First-principles data

1. orthorhombic BrF₂KPd [Cmcm]: r²SCAN visible light transmittance of a 10 nm film 74 %
2. tetragonal N₂TeU₂ [I4/mmm]: r²SCAN resistivity–mean free path product along the worst axis 169 ×10⁻¹⁶ Ω m², current spin polarisation P 100 %